Calculated properties

1. CdZnSeTe (Pmn21), In substituting for Zn, 1 in 8: LDA (remark: doubtful: it includes the strain energy of another functional's geometry) substitution energy 0.78 eV
2. PNO (I212121), Si substituting for P, 1 in 12: r²SCAN substitution energy -0.07 eV
3. AgCuAsO4 (No. 82), Pb(Ag) defect, on 1 of 4 sublattice sites: PBEsol substitution energy -1.76 eV
4. D022 VAl3 (No. 139), Ir(V) defect, on 1 of 9 sublattice sites: rev-vdW-DF2 (remark: doubtful: it includes the strain energy of another functional's geometry) substitution energy -0.11 eV
5. beta1-Cu3Al, Rh(Cu) defect (next to 8 Cu), on 1 of 24 sublattice sites: PBEsol (remark: doubtful) substitution energy -0.59 eV
6. Hf4BC3 (No. 221), N(B) defect, on 1 of 4 sublattice sites: PBEsol substitution energy -3.83 eV
7. SrIr5Zn7 (No. 5), Au(Zn) defect (next to 5 Ir, 1 Sr and 4 Zn), on 1 of 14 sublattice sites: r²SCAN substitution energy 0.55 eV
8. SiO2 (No. 182), Pt(Si) defect, on 1 of 12 sublattice sites: PBEsol substitution energy 11.31 eV
9. TiTe2 (No. 186), S(Te) defect (site 1 of 2), on 1 of 16 sublattice sites: SevenNet-l3i5 (machine-learned potential) (remark: doubtful: it includes the strain energy of another functional's geometry) substitution energy -0.88 eV
10. Li2CdSiS4 (No. 82), In(Si) defect, on 1 of 4 sublattice sites: AM05 (remark: doubtful: it includes the strain energy of another functional's geometry) substitution energy 2.32 eV
11. Zr10Si7 (No. 162), Ga(Si) defect (6-fold site), on 1 of 21 sublattice sites: PBEsol substitution energy 1.00 eV
12. Y4AuCu2Zn (No. 166), Cd(Au) defect, on 1 of 4 sublattice sites: r²SCAN substitution energy 1.30 eV